1. beta-CaB₂H₈ [P4₂/m], substitutional Zn on the B site, 25% Zn substitution: PBEsol (remark: doubtful) net spin moment of the cell 0.200 μB, largest spin moment on one atom 0.043 μB
2. WMoSSe₃ [P3m1], substitutional In on the Mo site, 1-in-4 replacement: PBEsol (remark: doubtful) net spin moment of the cell 0.000 μB, largest spin moment on one atom 0.000 μB
3. MgZn₂O₃ [P6₃mc], neutral Zn-site vacancy (site 1 of 2), 36-site supercell: AM05 (remark: doubtful: the moment doesn't fit the electron count, so bands are partly filled on this k-mesh) net spin moment of the cell 1.854 μB, largest spin moment on one atom 0.337 μB
4. ZrVF₆ [I4/mmm], substitutional Ta on the Zr site, 1-in-4 replacement: PBE net spin moment of the cell 1 μB, largest spin moment on one atom 2.857 μB
5. LaH₂F [P6/mmm], neutral F-site vacancy, 32-site supercell: RPBE net spin moment of the cell 1 μB, largest spin moment on one atom 0.356 μB
6. CaLaAlO₄ [I4mm], substitutional Zn on the Al site, 1-in-5 replacement: LDA net spin moment of the cell 1 μB, largest spin moment on one atom 0.125 μB
7. rutile HfO₂, substitutional N on the O site, 1-in-16 replacement: LAK net spin moment of the cell 1 μB, largest spin moment on one atom 0.563 μB
8. MoSe₂, substitutional P on the Se site in a sheet, 12.5% P substitution: r²SCAN (remark: doubtful) net spin moment of the cell 1 μB
9. AgFeMo₂O₈ [P2], neutral O-site vacancy (site 1 of 4), 24-site supercell: r²SCAN (remark: not the ground state) net spin moment of the cell 8 μB, largest spin moment on one atom 3.550 μB
10. Bi₂O₂S [I4/mmm], substitutional N on the O site, 1-in-10 replacement: LAK net spin moment of the cell 1 μB, largest spin moment on one atom 0.149 μB
11. ordered Mg₀.₁₂₅Zn₀.₈₇₅O [P3m1], substitutional P on the O site (site 7 of 8), 1-in-24 replacement: PBEsol net spin moment of the cell 1 μB, largest spin moment on one atom 0.249 μB
12. zinc blende ZnSe [F-43m], neutral Zn antisite on the Se site, 32-site supercell: PBEsol net spin moment of the cell 2 μB, largest spin moment on one atom 0.247 μB
13. α-Sr₂VO₄, substitutional Bi on the vanadium site, 1-in-5 replacement: HSE06 net spin moment of the cell 4.999 μB, largest spin moment on one atom 0.758 μB
14. YLuTa₂O₈ [P2], substitutional Hf on the Ta site (site 2 of 2), 1-in-4 replacement: vdW-DF-C09 net spin moment of the cell 0.981 μB, largest spin moment on one atom 0.222 μB
15. ScAlO3 [R3c], Ti substituting for Sc, 1 in 8: PBEsol net spin moment of the cell 1 μB, largest spin moment on one atom 0.828 μB
16. SnGe₂O₆ [C2], substitutional Bi on the Sn site, 1-in-4 replacement: r²SCAN net spin moment of the cell 1 μB, largest spin moment on one atom 0.195 μB